- VFe6Ge (P4/mmm): r2SCAN meta-GGA calculated energy band gap 0.0 eV
- LiSbO₃ (R3c): HSE06 hybrid DFT calculated energy band gap 3.9 eV
- BaAgSeF (P4/nmm): HSE06+D3 calculated energy band gap 2.4 eV
- Hg₂AsI₂ (P2₁/c), without spin polarization: r2SCAN+rVV10 calculated energy band gap 0.9 eV
- anti-La2O3-type Mg₃Sb₂: HSE06 hybrid DFT calculated energy band gap 0.6 eV [experiment: band gap 0.82 eV (hexagonal)]
- LuBiTe₃ (R3m): HSE06 hybrid DFT (remark: without spin-orbit coupling) calculated energy band gap 1.3 eV
- zinc-blende Ge₀.₅Si₀.₅: DD-r2SCANH with spin-orbit coupling calculated energy band gap 1.0 eV [experiment: Ge0.5Si0.5 (alloy, amorphous): optical gap 1.43 eV (film, hydrogenated a-Si,Ge:H, about 50 at.% Ge, magnetron sputtered, Tauc plot)]
- anatase (TiO₂): r2SCANh calculated energy band gap 3.4 eV [experiment: band gap 3.2 eV (anatase)]
- RbV₃O₈ (P2₁/m): HSE06 hybrid DFT calculated energy band gap 3.5 eV
- Y₃ScO₆ (Ia3̄): HSE06 hybrid DFT calculated energy band gap 5.4 eV
- BaPbCl₂F₂ (P4/nmm): HSE06 hybrid DFT calculated energy band gap 5.4 eV
- MgCoGe2O6 (C2/c): r2SCAN+U calculated energy band gap 2.5 eV
- CaMg₈Pd₄ (I4/mmm): r2SCAN meta-GGA calculated energy band gap 0.0 eV
- Y₅Si₃H (P6₃/mcm): r2SCAN meta-GGA calculated energy band gap 0.0 eV
- Ag₂WSe₄ (I4̄2m): TASK calculated energy band gap 1.4 eV
- Ag₃BiSe₄ (C2/m): r2SCAN+rVV10 calculated energy band gap 0.0 eV
- Ti₃GeO₈ (Cmmm): HSE06 hybrid DFT calculated energy band gap 3.1 eV
- GaSnSb (I4mm): r2SCAN+rVV10 calculated energy band gap 0.0 eV
- LiSnI3 (Cmc21): HSE06 hybrid DFT calculated energy band gap 2.9 eV
- Cu2GaAlS4 (I-4): HSE06 hybrid DFT calculated energy band gap 2.6 eV
- alpha-SmB₃O₆: HSE06 hybrid DFT (remark: 4f levels left out) calculated energy band gap 7.4 eV
- P₄O₈ (C2/c): HSE06+D3 calculated energy band gap 5.7 eV
- In(SeO₃)(OH) (P1̄): HSE06 hybrid DFT calculated energy band gap 5.1 eV
- LuCu₂O₄ (I4₁/a): r2SCAN+U calculated energy band gap 0.7 eV